Calculated properties

hybrid DFT (HSE06) gives LiInTe2 (space group P-3m1) (at 6 GPa) a ΔV/V_0 of -11.98 %.

DFT (r2SCAN) predicts that GeSi8C (space group R3m) (at 8 GPa) has a ΔV/V_0 of -6.699 %.